Computed values

We ran MACE-MPA-0 (machine-learned potential) on HfTaSi₄C₆ [No. 8] (remark: without LO-TO splitting) and found that its highest phonon wavenumber at q = 0 (without LO–TO splitting) is 599 cm-1.
When Ba₂Zn₇Sn [No. 115] is calculated with PET-OMat-S (machine-learned potential) (remark: without LO-TO splitting), the highest phonon wavenumber at q = 0 (without LO–TO splitting) is 156 cm-1.
We ran EAM (force field) on Mo2Ag2CoAl3 [P4mm] (remark: without LO-TO splitting) and found that its highest phonon wavenumber at q = 0 (without LO–TO splitting) is 278 cm-1.
When NaIn₃As₂Se₂ [No. 115] is calculated with PET-MAD-S 1.6 (machine-learned potential) (remark: without LO-TO splitting), the highest phonon wavenumber at q = 0 (without LO–TO splitting) is 232 cm-1.